DFT results

## GaIn3As2Sb2 in #156
PET-MAD-S 1.6 (machine-learned potential) results
remark: doubtful: the cell and its end members may not have kept one structure
energy of mixing from Ga2AsSb and In2AsSb in the P3m1 structure: -4.894 meV/atom